Computed values

## tungsten molybdenum selenide (WMoSe4) in P-6m2
PET-MAD-S 1.6+D3(BJ) (machine-learned potential) results
average volume per atom: 20.8 Å^3/atom

## hafnium titanium nitride (HfTiN2) in P-6m2
rSCAN results
average volume per atom: 10.5 Å^3/atom